Calculated properties

We ran DFT (r2SCAN) on the (0001) surface plane of Ni$_{9}$Hf$_{2}$Mg (#166) and found that its adsorption energy of S by r2SCAN is -2.76 eV.
We ran r2SCAN+rVV10 on the (310) surface plane of orthorhombic bismuth metasilicate (#36) and found that its semilocal electron affinity is 3.55 eV and its semilocal ionisation energy is 6.83 eV.
We ran r2SCAN+rVV10 on the (0001) surface plane of PtICl (#166) and found that its surface energy is 0.2 J/m².
When CaGe$_{3}$ (#139) is calculated with DFT (r2SCAN), the formation energy is -0.3 eV per atom.
We ran DFT (r2SCAN) on the (0001) surface plane of V$_{6}$ScGe$_{6}$ (#191) and found that its surface energy is 1.8 J/m².
When Au$_{5}$CuSi (#123) (element: Au) is calculated with DFT (r2SCAN), the quadrupole splitting of ¹⁹⁷Au is 0.77 mm/s.
We ran DFT (r2SCAN) on the (321) surface plane of Ni$_{4}$Nb$_{5}$P$_{4}$ (#87) (non-spin-polarized) and found that its surface energy is 2.2 J/m².
When LuPrSe$_{3}$ (#62) is calculated with hybrid DFT (HSE06) (remark: 4f levels left out), the calculated least direct gap is 2.88 eV.
We ran r2SCAN+rVV10 on the (010) surface of Hg4TeSe3 (Pmn21) and found that its surface energy is 0.2 J/m².
We ran r2SCAN+rVV10 on the (001) surface plane of Pr$_{3}$SiS$_{2}$ (#71) and found that its surface energy is 1.1 J/m².
We ran r2SCAN+rVV10 on Sn$_{8}$Cd$_{7}$TaSb$_{8}$As$_{8}$ (#1) and found that its volume is 31 Å³ per atom.
When the (131) surface plane of In$_{3}$ZnZr$_{2}$ (#65) is calculated with DFT (r2SCAN), the adsorption energy of whole NH3 in r2SCAN is -1.12 eV.
We ran DFT (r2SCAN) on Ni$_{4}$Si (#65) and found that its volume is 10 Å³ per atom.
As measured, SrO (Fm-3m) has a smallest direct gap of 5.79 eV (NaCl structure, 2 K, at X) and a density of 5.1 g/cm³ (cubic, 298 K). When rock-salt strontia (#225) is calculated with hybrid DFT (HSE06), the calculated least direct gap is 4.88 eV, the density is 5.03 g/cm³ and the energy above competing phases is -777 meV/atom.
When the (201) surface of Pr2ErSi2 (P4/mbm) is calculated with DFT (r2SCAN), the surface energy is 1.2 J/m².
When the (116) surface plane of Pd$_{7}$HfP$_{2}$ (#139) is calculated with DFT (r2SCAN), the surface energy is 1.3 J/m².